First-principles data

- AsS2 (C2/m): rVV10 lowest zone-centre optic mode frequency (negative when imaginary) -110.9 cm⁻¹
- SnCaK₂S₄ (P2/m): PET-OMat-S (machine-learned potential) lowest zone-centre optic mode frequency (negative when imaginary) 63.88 cm⁻¹
- Al₃Cu₂Pd (P4/mmm): hybrid DFT (HSE06) lowest zone-centre optic mode frequency (negative when imaginary) 94.31 cm⁻¹
- CrGe (P213), +1.5% biaxial strain in the (001) plane: DFT (r2SCAN) lowest zone-centre optic mode frequency (negative when imaginary) 115.0 cm⁻¹
- CdZnSn2Sb4 (I-4), at 4.5 GPa: PET-OMat-S (machine-learned potential) lowest zone-centre optic mode frequency (negative when imaginary) 15.89 cm⁻¹
- InIrFeTi (F4̄3m): DFT (r2SCAN) lowest zone-centre optic mode frequency (negative when imaginary) 193.2 cm⁻¹
- Hg₃SnSe₂Te₂ (Fmm2): MACE-MPA-0 (machine-learned potential) lowest zone-centre optic mode frequency (negative when imaginary) 17.92 cm⁻¹
- Pb₄SrBaTe₆ (C2/m): DFT-PBEsol lowest zone-centre optic mode frequency (negative when imaginary) 33.10 cm⁻¹
- C49 zirconium disilicide, at 3 GPa: hybrid DFT (HSE06) lowest zone-centre optic mode frequency (negative when imaginary) 164.6 cm⁻¹
- BiTl₂CsF₆ (R3): DFT (r2SCAN) lowest zone-centre optic mode frequency (negative when imaginary) 47.27 cm⁻¹
- chalcopyrite copper indium sulfide, +3% biaxial strain in the (001) plane: DFT (r2SCAN) lowest zone-centre optic mode frequency (negative when imaginary) 71.16 cm⁻¹
- khatyrkite (CuAl₂): hybrid DFT (HSE06) lowest zone-centre optic mode frequency (negative when imaginary) 137.5 cm⁻¹
- In₂AgZr (P4/mmm): hybrid DFT (HSE06) lowest zone-centre optic mode frequency (negative when imaginary) 86.84 cm⁻¹
- AlGaN₂ (R3̄m), at 1.5 GPa: DFT-PBEsol lowest zone-centre optic mode frequency (negative when imaginary) 198.9 cm⁻¹
- Cu3AgCl4 (I-42m), +1.6% biaxial strain in the (001) plane, other dimensions held: GFN1-xTB (tight binding) lowest zone-centre optic mode frequency (negative when imaginary) 61.88 cm⁻¹
- AgMo₇ (P4/mmm): EAM (force field) lowest zone-centre optic mode frequency (negative when imaginary) 137.8 cm⁻¹
- Ga₇PAs₆ (I4̄m2): MACE-MPA-0 (machine-learned potential) lowest zone-centre optic mode frequency (negative when imaginary) 47.10 cm⁻¹
- Al₃P₂As (Imm2), at 1 GPa: DFT (r2SCAN) lowest zone-centre optic mode frequency (negative when imaginary) 118.5 cm⁻¹, lattice thermal conductivity (κxx + κyy + κzz)/3 at 300 K 53.41 W/(m K), orientation-averaged phonon thermal conductivity at 300 K for isotopically pure material 53.41 W/(m K)
- SnRhTiLi (F4̄3m): DFT-PBEsol lowest zone-centre optic mode frequency (negative when imaginary) 189.6 cm⁻¹, average high-frequency dielectric constant 20.87, lattice thermal conductivity (κxx + κyy + κzz)/3 at 300 K 13.31 W/(m K), orientation-averaged phonon thermal conductivity at 300 K for isotopically pure material 13.90 W/(m K), orientationally averaged refractive index in the long-wavelength limit 4.569, Δn (ne − no) 0.000
- CrB-type niobium monoboride (Cmcm), +1.6% biaxial strain in the (001) plane: DFT (r2SCAN) lowest zone-centre optic mode frequency (negative when imaginary) 210.0 cm⁻¹
- AuGaS2 (I-42d): MACE-MPA-0 (machine-learned potential) lowest zone-centre optic mode frequency (negative when imaginary) -28.40 cm⁻¹
- Al₄CoRu₂ (R3̄m): hybrid DFT (HSE06) lowest zone-centre optic mode frequency (negative when imaginary) 115.6 cm⁻¹
- Zn₂Cd₃S₄Se (R3m), -1% uniaxial strain along [11-20]: hybrid DFT (HSE06) lowest zone-centre optic mode frequency (negative when imaginary) 28.92 cm⁻¹
- Mn₂CaAs₂ (P3̄m1): PET-OMat-S (machine-learned potential) (remark: not the ground state) lowest zone-centre optic mode frequency (negative when imaginary) 94.22 cm⁻¹
- HgPt3Al8 (Pm-3m): hybrid DFT (HSE06) lowest zone-centre optic mode frequency (negative when imaginary) 87.93 cm⁻¹
- rutile niobium dioxide (P4₂/mnm), on the lattice of MoO2: MACE-MPA-0 (machine-learned potential) lowest zone-centre optic mode frequency (negative when imaginary) -65.99 cm⁻¹
- Rh₂W (Immm): DFT-PBEsol lowest zone-centre optic mode frequency (negative when imaginary) 120.0 cm⁻¹, electron-phonon coupling strength λ 0.660, mean free path of electrons at 300 K 4.538 nm
- CuCo₄Zr₅ (P4/mmm): PET-OMat-S (machine-learned potential) lowest zone-centre optic mode frequency (negative when imaginary) 37.36 cm⁻¹
- Pd₂LaSrSb₂ (P3̄m1): hybrid DFT (HSE06) lowest zone-centre optic mode frequency (negative when imaginary) 52.50 cm⁻¹
- RhLa₂Te (R3̄m): PET-OMat-S (machine-learned potential) lowest zone-centre optic mode frequency (negative when imaginary) 70.62 cm⁻¹
- RhCu2Ga (P4/mmm), +3% uniaxial strain along [110], other dimensions held: hybrid DFT (HSE06) lowest zone-centre optic mode frequency (negative when imaginary) 136.0 cm⁻¹
- Ag₃ZnBa (I4mm): hybrid DFT (HSE06) lowest zone-centre optic mode frequency (negative when imaginary) 25.57 cm⁻¹